DFT results

RPA@r2SCAN gives cubic LiVOsSi [#216] an E_f of -0.43 eV/atom. HSE06 gives tetragonal LaLuCu2O2Te2 [#99] an E_f of -1.99 eV/atom. vdW-DF-C09 gives cubic Ba2IrNiO6 [#225] an E_f of -1.98 eV/atom. PET-MAD-S 1.6 (machine-learned potential) predicts that BaAu3Si [R3m] has an E_f of -0.60 eV/atom. r2SCAN gives rhombohedral BaNi3 [#166] an E_f of 0.02 eV/atom. HSE06 predicts that Pt7Te [Fm-3m] (remark: doubtful: it includes the strain energy of another functional's geometry) has an E_f of 0.00 eV/atom. PET-OMat-S (machine-learned potential) predicts that orthorhombic Mg2HgZnTe4 [#25] has an E_f of -0.59 eV/atom. r2SCAN predicts that Sr2SnO2S2 [C2/m] has an E_f of -2.16 eV/atom. r2SCAN+rVV10 predicts that Ti2Ru [P4/mmm] has an E_f of -0.55 eV/atom. optB88-vdW gives Ag2GeS3 [Cmc21] (remark: doubtful: it includes the strain energy of another functional's geometry) an E_f of -0.31 eV/atom. Experiment gives it a formation enthalpy of -198 kJ/mol (298 K, EMF). MACE-MPA-0 (machine-learned potential) gives rhombohedral YLuPdZnO6 [#146] an E_f of -2.28 eV/atom. LAK gives monoclinic Pb3SnTe4 [#12] an E_f of -0.41 eV/atom.